First-principles data

r²SCAN-L predicts that tetragonal Al₅Pt₄Rh [P4/m] has a calculated VBM–CBM gap of 0.00 eV.